Calculated properties

amorphous Si3N4 with 4.3 NH2 and 4.3 NH per nm², reaction N-H* + APTES → N-Si(OEt)2(C3H8N)* + EtOH (APTES = (3-aminopropyl)triethoxysilane), 1.16 nm² cell; r2SCAN+rVV10 (remark: its edge-sharing tetrahedra may be unusually reactive; one patch of a glass that a learned potential made; the slab has a lower form); Si-N distance of the bond formed in the reaction, in the product geometry: 1.72 Å